Simulation summary

r²SCAN, averaged at 300 K, over all directions run on AlBeZnLiS₄ (space group Pc) finished: avg. m_h* = 1.28 m₀
r2SCAN run on AlAg₂Zr₃ (space group P4/mmm), (102) facet finished: γ_surf = 1.71 J/m2
r²SCAN+rVV10 run on FER-type zeolite SiO₂ (space group Immm) finished: total magnetic moment per atom = 0.00 μ_B/atom
r2SCAN run on Sn3O4 (space group P21/c) finished: heat of formation = -1.59 eV atom⁻¹
r2SCAN run on Zr₃La₂N₆ (space group C2/m) finished: mean specific surface energy of the Wulff polyhedron = 0.90 J/m2, largest {hkl} Wulff area fraction = 54 %, ECS flatness = 1.04, elongation of the equilibrium crystal shape = 1.02, Wulff shape sphericity Ψ = 0.86, formation energy ΔE_f for a 5 nm crystallite = -1.562 eV atom⁻¹
r2SCAN run on RuPrGe₂ (space group Cmcm), (001) facet finished: work function Φ = 3.99 eV
r2SCAN run on Ti₄Ga₂NaKO₁₂ (space group P2₁/m) finished: crystallographic density D_x = 3.85 g/cc, energy above the convex hull of competing phases = 40 meV/atom, E_coh per atom = 5.84 eV atom⁻¹
r²SCAN+rVV10 run on Mo₇AgTe₃Se₁₁ (space group R3) finished: total magnetic moment per atom = 0.00 μ_B/atom
HSE06 run on SnAs (space group Pbam) finished: calculated bandgap = 1.40 eV
r2SCAN run on NbTiYO₆ (space group P2₁/c) finished: bulk elastic modulus = 165 GPa
GW (G0W0 from r²SCAN) run on ZrCl₂ (space group P6₃/mmc), start: r²SCAN finished: calculated bandgap = 1.46 eV
r2SCAN run on Au₂Ta₃C₂ (space group P6₃/mmc) finished: calculated bandgap = 0.00 eV
r²SCAN+rVV10 run on Zn₇HgS₈ (space group P3m1) finished: heat of formation = -0.86 eV atom⁻¹
r²SCAN+rVV10 run on Ga₃AsS₃ (space group Pc) finished: atomic volume = 22.1 Å3/atom
r2SCAN run on Al₂GaBeGeN₅ (space group C222₁) finished: shear modulus = 133 GPa, tensile modulus = 328 GPa
r2SCAN run on B₁₈C₅N₁₇ (space group I-4) finished: total magnetic moment per atom = 0.00 μ_B/atom